In the lab, YCuO2 (phase not stated) shows an optical gap of 3.5 eV. When delafossite YCuO2 (R-3m) is calculated with DD-RSH-CAM, the calculated widest gap near the Fermi level is 4.972 eV and the calculated gap between filled and empty levels is 4.972 eV.